[r2SCAN+SOC] NaPd2 intermetallic [Fd-3m]: density of states within about 0.2 eV of the Fermi level = 0.493 states/eV per atom
[PET-MAD-S 1.6 (machine-learned potential)] VRh3 [Pm-3m], -2.4% uniaxial strain along [001]: lowest optical phonon at the zone centre (negative if imaginary) = 141.9 cm⁻¹
[r2SCAN+rVV10] TiRhCu intermetallic [I4mm]: density of states within about 0.2 eV of the Fermi level = 0.400 states/eV per atom, mean Fermi velocity = 3.087 10⁵ m/s
[PBEsol+U] gadolinium sulfofluoride [P4/nmm]: net moment = 2.33 μB per atom